Simulation summary

HSE06-D3(BJ)//r²SCAN+rVV10 run on otherwise H-saturated Si(110), reaction I* + H* → HI(g) (recombinative desorption) at two bonded surface atoms (Ge-I and Ge-H), 1.25 nm² slab cell (remark: r2SCAN+rVV10 missed its lab check on barriers) finished: activation barrier = 2.05 eV, reverse barrier (from the adsorbed products) = 0.03 eV, overall barrier (largest rise from any state to a later one, desorption included) = 2.56 eV
HSE06 on r²SCAN geometries run on a-Ga-Zn-O (cation ratio Ga:Zn = 2:1), O atom (bonded to 3 Ga; 2.22 Å from the defect) at an O vacancy holding one H (charge -1; as H on metal; the missing O was bonded to 3 Ga; nearest metals Ga at 1.4 Å, Ga at 1.6 Å, Ga at 2.2 Å, Ga at 3.4 Å and Zn at 3.4 Å) (remark: such values missed their lab check; a learned potential made the glass; metals trap two of the electrons, and in HSE06 such forms are almost never as stable as charge +1) finished: quadrupole coupling C_Q of ¹⁷O = 6.39 MHz